First-principles data

With PBEsol on HSE06 geometries, we obtain for S on C's site next to interstitial C in 4H-SiC (P63mc) (4H polytype, charge +1, spin 1/2, on the hexagonal site of C, about C1 symmetry, nucleus: Si with 3 C at 1.80 to 1.85 Å and 1 S at 2.19 Å, 2.31 Å from the atom with the most spin) (remark: the isotropic part lacks core polarization) an A_iso(²⁹Si) of -59.1 MHz and an axial component b of the ²⁹Si hyperfine tensor (A∥ = a + 2b) of -4.70 MHz.
Calculations on Cr incorporated on the Si sublattice (Cr_Si) in sinoite (disilicon dinitride oxide) (charge 0, spin 1, about C1 symmetry, nucleus: Si with 1 O at 1.62 Å and 3 N at 1.71 to 1.73 Å, 3.0 Å from the atom with the most spin) with HSE06 (remark: the isotropic part lacks core polarization) yield an A_iso(²⁹Si) of -9.11 MHz and an axial component b of the ²⁹Si hyperfine tensor (A∥ = a + 2b) of -1.07 MHz.
With DD-PBE0 on HSE06 geometries, we obtain for the S–Zr complex (S_O–Zr_Si) in alpha-quartz silicon dioxide (charge -1, spin 1/2, about C1 symmetry, nucleus: Si with 4 O at 1.60 to 1.62 Å, 5.05 Å from the atom with the most spin) (remark: the isotropic part lacks core polarization) an A_iso(²⁹Si) of -8.02 MHz and an axial component b of the ²⁹Si hyperfine tensor (A∥ = a + 2b) of -0.46 MHz.
With HSE06, we obtain for the Te–vacancy pair (Te_Si–V_Si) in diamond cubic silicon (Fd3̄m, no. 227) (charge 0, spin 1, about C3v symmetry, nucleus: Si with 4 Si at 2.36 Å, 3.95 Å from the atom with the most spin, mean of 3 alike) (remark: the ground state is unsure; the isotropic part lacks core polarization) an A_iso(²⁹Si) of -8.43 MHz and an axial component b of the ²⁹Si hyperfine tensor (A∥ = a + 2b) of -1.50 MHz.
Calculations on interstitial W (Wᵢ) in zinc-blende GeSi (an ordered alloy, charge +1, spin 1/2, about C3v symmetry, nucleus: Si with 4 Ge at 2.40 to 2.41 Å, 6.04 Å from the atom with the most spin, mean of 3 alike) with DD-PBE0 on HSE06 geometries (remark: sensitive to the k-mesh; the isotropic part lacks core polarization) yield an A_iso(²⁹Si) of -5.03 MHz and an axial component b of the ²⁹Si hyperfine tensor (A∥ = a + 2b) of -1.25 MHz.
Calculations on the Si–Si complex (Si_N–Si_N) in beta-silicon nitride (charge +1, spin 1/2, on the N site with 3 Si at a mean 1.73 Å and the N site with 3 Si at a mean 1.73 Å, about C3 symmetry, nucleus: Si with 4 Si at 2.20 to 2.43 Å, part of the defect and with the most spin) with PBEsol on HSE06 geometries (remark: this charge is never the stable one; the isotropic part lacks core polarization) yield an A_iso(²⁹Si) of -56.9 MHz and an axial component b of the ²⁹Si hyperfine tensor (A∥ = a + 2b) of -37.0 MHz.
With DD-PBE0 on HSE06 geometries, we obtain for Cu incorporated on the Hf sublattice (Cu_Hf) in zircon-type hafnium orthosilicate (charge -2, spin 1/2, about C2v symmetry, nucleus: Si with 4 O at 1.62 to 1.64 Å, 3.51 Å from the atom with the most spin, mean of 2 alike) (remark: the isotropic part lacks core polarization) an A_iso(²⁹Si) of -8.42 MHz and an axial component b of the ²⁹Si hyperfine tensor (A∥ = a + 2b) of -1.15 MHz.